Q: What does DFT-r2SCAN give for ruthenium aluminide (RuAl) in Pm-3m ([100] compression with full transverse and shear relaxation) (remark: past the first instability in r2SCAN)?
A: The distance between the Ru-Ru neighbours that the load stretches most (at 18% compressive strain) is 3.202 Å and the distance between the Ru-Ru neighbours that the load stretches most (at 19% compressive strain) is 3.235 Å.

Q: What does DFT-r2SCAN give for ruthenium (Ru) in P63/mmc (isotropic in-plane tensile strain, (10-10) orientation, out-of-plane lattice spacing optimized) (remark: past the first instability in r2SCAN)?
A: The distance between the Ru-Ru neighbours that the load stretches most (at 6% biaxial strain) is 2.866 Å, the distance between the Ru-Ru neighbours that the load stretches most (at 8% biaxial strain) is 2.921 Å, the distance between the Ru-Ru neighbours that the load stretches most (at 10% biaxial strain) is 2.975 Å, the distance between the Ru-Ru neighbours that the load stretches most (at 12% biaxial strain) is 3.029 Å, the distance between the Ru-Ru neighbours that the load stretches most (at 13% biaxial strain) is 3.056 Å and the distance between the Ru-Ru neighbours that the load stretches most (at 14% biaxial strain) is 3.083 Å.